First-principles data

We ran HSE06 on O_Ge in diamond-cubic Ge (Fd-3m) (neutral charge state, relaxed off-site O configuration) (remark: from a small supercell, whose images affect the defect strongly; rough, as an atom is too loosely held to be harmonic; rough, as it relaxed to another structure than r2SCAN's; that move may be an artifact of one k-point; rough, as its distortion may be an artifact of one k-point) and found that its minimum principal value of the onsite force-constant tensor Φ_ii of the oxygen atom is 2.1 eV/Å², its on-site force constant of O along the intermediate principal axis is 3.4 eV/Å² and its on-site force constant of O along the stiffest direction is 7.3 eV/Å².
When Ir5Sn7 (I4mm) (r2SCAN-relaxed structure) is calculated with HSE06 + Boltzmann transport with a constant mean free path (remark: not checked against measurements), the orbital MR (B ⊥ I, Bλ = 100 T nm, three-axis average) is 0.73 %, the orbital MR (B ⊥ I, Bλ = 1000 T nm, three-axis average) is 15 %, the orbital magnetoresistance with field parallel to current (average of three axes, B times mean free path = 100 T nm) is 0.35 % and the orbital magnetoresistance with field parallel to current (average of three axes, B times mean free path = 1000 T nm) is 8.5 %.
We ran LAK on V5SiB2 (I4/mcm) (r2SCAN structure) and found that its ρ₀λ product along a (constant mean free path approximation) is 17.9 ×10⁻¹⁶ Ω m², its ρ₀λ product along c (constant mean free path approximation) is 14.9 ×10⁻¹⁶ Ω m² and its constant-mean-free-path ρλ (harmonic mean over the three principal axes) is 16.8 ×10⁻¹⁶ Ω m².
When the first intermediate in the aqueous oxidation of the Ge-Te bond of GeH2(OH)-TeGeH3 (a cluster model of GeTe) by H2O2 (3 further explicit waters, etchant at 1 mol/L, multistep oxidation; at this point: with the bond whole after the oxidant has split) is calculated with B3LYP-D4/C-PCM, the interatomic distance r(Ge-Te) for the bond to the departing group is 2.698 angstrom.
When the reaction MoO2Br2 → MoO2Br* + Br* on OH-terminated amorphous HfO2 (6.7 OH nm⁻²) (A = 1.19 nm² per cell) is calculated with ωB97M-V//r2SCAN+rVV10 (remark: r2SCAN+rVV10 missed its lab check on barriers; a lower path may exist; one patch of a glass that a learned potential made; other bonds change too; the saddle may be that of another motion), the E_a from the adsorbed state is 0.66 eV and the ΔE‡ relative to the separated reactants is -1.38 eV.
When the (F_O + As_Si) complex in alpha-quartz O2Si (P3221) (charge +1, spin 1/2, about C1 symmetry, nucleus: O with 1 Si at 1.67 Å and 1 As at 1.71 Å, 1.71 Å from the atom with the most spin) is calculated with r2SCAN on HSE06 geometries (remark: this charge is never the stable one), the C_Q(¹⁷O) is -7.64 MHz and the net spin within the atom's Voronoi cell is 0.156 electrons.
We ran RPBE//rev-vdW-DF2 on the loss of one Cl atom from adsorbed CH3Cl to the Co/Si-terminated CoSi2(110) surface, leaving CH3* and Cl* (remark: not checked against measurements) and found that its ΔE_rxn (species adsorbed separately) is -1.06 eV.
We ran r2SCAN on HSE06 geometries on V_Ga in 3C-GaP (charge -1, spin 1, about C3v symmetry, nucleus: Ga with 4 P at 2.36 to 2.37 Å, 4.58 Å from the atom with the most spin, mean of 6 alike) (remark: the isotropic part lacks core polarization; in a test radical the isotropic part was over 25% off the all-electron value) and found that its ⁶⁹Ga isotropic hyperfine coupling is -4.83 MHz and its ⁶⁹Ga anisotropic hyperfine parameter b (A∥ = a + 2b) is -0.18 MHz.
When interstitial O at the coincidence interface of B20 CoSi(001) with two sheets of graphene (most stable site, one solute atom per 0.77 nm², matched at 4:15 surface cells, rotated by 15°, graphene strained by 0.8% and -3%) is calculated with r2SCAN+rVV10 (remark: an idealized interface, with no sites tried inside the graphene; may not be fully relaxed; the host has moments that may be an artifact; the interface was relaxed in a higher electronic state), the nearest Si neighbour distance from the O solute is 1.73 angstrom, the nearest Co neighbour distance from the O solute is 1.93 angstrom, the net atomic charge of the O solute (Bader) is -1.58 e and the Voronoi volume of the O solute is 12.4 Å^3.
When the reaction AlHI2* → AlHI* + I* on Al/Rh-terminated RhAl(110) is calculated with harmonic transition-state theory on r2SCAN+rVV10//rev-vdW-DF2 (remark: the same calculation in rev-vdW-DF2 missed its lab check on barriers), the log10 of the reactive uptake coefficient per gas-surface collision at T = 300 °C is 0.0.
When a freestanding (111)-oriented Hf0.5Zr0.5O2 thin film 5 cation layers thick, cut from the ferroelectric orthorhombic Pca2_1 phase (polar axis c, Hf and Zr in alternate planes, with 1 × (3 O replaced by 2 N) on each face per 45 Å² cell) is calculated with r2SCAN+rVV10 (remark: not checked against measurements), the mean d(M–O_2c) at the P⁺ surface is 1.99 angstrom, the mean QTAIM charge of O with 2 nearest-neighbour cations at the polarisation's positive face is -1.29 e, the mean d(M–O_3c) at the P⁺ surface is 2.17 angstrom, the mean QTAIM charge of O with 3 nearest-neighbour cations at the polarisation's positive face is -1.36 e, the mean d(M–O_4c) at the P⁺ surface is 2.15 angstrom and the mean QTAIM charge of O with 4 nearest-neighbour cations at the polarisation's positive face is -1.34 e.
When chromium adatom on a free-standing trigonal-prismatic (2H) MoSe2 monolayer is calculated with r2SCAN+rVV10 + spin-orbit coupling (remark: such values missed their lab check), the charge-state transition level (1+/0) referenced to the VBM is 0.78 eV, the charge-state transition level (1+/0) under the CBM is 0.68 eV and the (+1/0) transition level referenced to vacuum is -4.70 eV.
We ran transition-state theory on r2SCAN+rVV10 on the reaction O-H* + Ru(tmm)(CO)3 → O-Ru(CO)3(tmm·H)* (Ru(tmm)(CO)3 = tricarbonyl(trimethylenemethane)ruthenium) at a full inhibitor layer of aniline (bound by aniline + OH* → C6H6N* + H2O; 4.5 per nm²), less one molecule per cell, on OH-terminated amorphous Al2O3 (7.2 OH nm⁻²) (10 Pa gas pressure, 1.11 nm² cell) (remark: not checked against measurements; a surface atom is drawn up, over an unknown barrier; from a constrained structure, not a true saddle; one patch of a glass that a learned potential made; the slab has a lower form; with estimated vibrations) and found that its log10 of the pre-exponential factor for the reaction from the adsorbed state in s⁻¹ at 250 °C is 12.0 and its log k (base 10, k in s⁻¹) for the surface reaction from the adsorbed state at 250 °C is -23.2.
When the reaction SiH3CH3(g) → SiH2CH3* + H* (dissociative adsorption) at the two atoms of one dimer (bare Si and bare Si) on clean Si(001)-(2×1) with one subsurface As atom just below the reaction site (A = 2.36 nm² per surface cell) is calculated with transition-state theory on rev-vdW-DF2//r2SCAN+rVV10 (remark: r2SCAN+rVV10 missed its lab check on barriers), the log rate (base 10, s⁻¹ per free site) with the gas at 1 Torr as the initial state, at 400 °C is 1.7, the log rate (base 10, s⁻¹ per free site) with the gas at 1 Torr as the initial state, at 600 °C is 1.7, the log rate (base 10, s⁻¹ per free site) with the gas at 1 Torr as the initial state, at 800 °C is 1.8 and the log rate (base 10, s⁻¹ per free site) with the gas at 1 Torr as the initial state, at 1000 °C is 1.8.
When the reaction Al(C2H5)3I* → Al(C2H5)3* + I* on Al-terminated θ-CuAl2(001) is calculated with optB88-vdW//rev-vdW-DF2 (remark: the same calculation in rev-vdW-DF2 missed its lab check; only an estimate, as no saddle converged), the E_TS − E_IS, with the adsorbed reactant as initial state is 0.45 eV.
When a surface Co atom (bonded to 9 Co, and to B of the adsorbate; 0.1 Å above the adsorbate-free surface's top heavy atom; one of 2 alike) beside reacted B2H6 (split into B2H5 (on Co) and H (on Co)) on bare Co(0001) surface (surface concentration Γ = 1.19 nm⁻²) is calculated with r2SCAN ΔSCF on r2SCAN+rVV10 geometries (remark: its lab check passed, but had no case like this; other products may be lower; about the mean of a spin-split line), the Co 2p3/2 binding energy shift relative to the substrate peak is -0.12 eV, the initial-state contribution to the Co 2p3/2 core-level shift relative to the substrate peak is -0.14 eV and the final-state relaxation term in BE(Co 2p3/2) − BE(substrate Co 2p3/2) is 0.02 eV.